DFT results

Calculations on the reaction O-H* + Ru(EtCp)2 → O-Ru(EtCp)* + EtCpH (Ru(EtCp)2 = bis(ethylcyclopentadienyl)ruthenium) at a full inhibitor layer of benzotriazole (bound by benzotriazole + OH* → C6H4N3* + H2O; 2.1 per nm²) on a-SiO2 (4.1 OH/nm²) (1.45 nm² cell, gas at 10 Pa) with transition-state theory on HSE06-D3(BJ)//r2SCAN+rVV10 (remark: not checked against measurements; one patch of a glass that a learned potential made; the separated products may be too high; the slab has a lower form; with estimated vibrations) yield a log10 k_des (k_des in s⁻¹) for the gaseous product at 250 °C of 11.1.